Computed values

## monoclinic Sc4 Si1 Te3 (space group P2/c, No. 13), (10$\bar{1}$) face
r2SCAN results
surface formation energy: 0.53 J/m^2

## LiMgCuSn (space group F-43m), (111) surface
r2SCAN results
surface formation energy: 0.46 J/m^2

## orthorhombic Bi2 Cs2 Zr1 (space group Ibam, No. 72), (010) face
r2SCAN results
surface formation energy: 0.12 J/m^2

## orthorhombic As2 Si5 (space group Cmcm, No. 63), (110) face
r2SCAN results
remark: may be polar
surface formation energy: 0.86 J/m^2

## CuMgS2 (space group R3m), (01-15) surface
r2SCAN results
surface formation energy: 0.50 J/m^2

## rhombohedral LaFeO3 (space group R-3c), (10-14) surface
r2SCAN results
surface formation energy: 1.08 J/m^2

## monoclinic Ga2 O7 Pd2 (space group C2/m, No. 12), (10$\bar{1}$) face
r2SCAN results
surface formation energy: 1.00 J/m^2

## WPt2 (space group Immm), (031) surface
r2SCAN results
surface formation energy: 2.53 J/m^2